amorphous Ta$_2$O$_5$ surface with a coverage of 4.7 OH/nm², etch step *Ta + *OH + HF(g) → *Ta-F + H2O(g) (HF turning OH into H2O), at a site with one Ta that starts bonded to O at 1.88, O at 1.93, O at 1.98, O at 2.01, O at 2.02 and O at 2.14 Å, 1.27 nm² cell by rev-vdW-DF2//r2SCAN+rVV10 (remark: not checked against measurements; a better way to the gas may need less; a higher saddle may lie on the way; one patch of a glass that a learned potential made; the saddle covers only a later part of the step; the surface is metastable, as it has a lower form) => effective activation energy E$_a$,eff (largest rise from any state to any subsequent state, desorption included) 1.25 eV
amorphous SiO2 with 1.4 free OH per nm², etch step (*O)3Si(OH) + HF(g) + H2O(g) → (*O)2SiF(OH) + *OH + H2O(g) (HF breaking the Si-O back bond, with H2O as the proton's relay), at the Si that starts bonded to O at 1.62, O at 1.63, O at 1.65 and O at 1.66 Å, whose 1.66 Å bond breaks, 1.45 nm² cell by HSE06-D3(BJ)//r2SCAN+rVV10 (remark: r2SCAN+rVV10 missed its lab check on barriers; one patch of a glass that a learned potential made; one site of one small amorphous model; other bonds change too; the surface is metastable, as it has a lower form) => effective activation energy E$_a$,eff (largest rise from any state to any subsequent state, desorption included) 0.64 eV
pristine monoclinic HfO$_2$($\bar{1}$11), etch step *Hf + *OH + HCl(g) → *Hf-Cl + H2O(g) (HCl turning OH into H2O; once the site has reacted with 1 HCl), surface unit cell of 1.31 nm² by r2SCAN+rVV10 (remark: not checked against measurements; a barrierless path may exist; other bonds change too) => E$_a$,overall (largest rise from any state to a later one, incl. desorption) 0.73 eV
(01$\bar{1}$2) GaF$_3$ at the fivefold site, ligand transfer F* + BCl3 → Cl* + BFCl2, which hands Cl to a top Ga atom (originally bonded to 5 F), surface unit cell of 2.01 nm² by RPBE//r2SCAN+rVV10 (remark: r2SCAN+rVV10 missed its lab check on barriers; a lower path may exist; the ligand ends on another atom; the saddle may be that of another motion) => E$_a$,overall (largest rise from any state to a later one, incl. desorption) 0.25 eV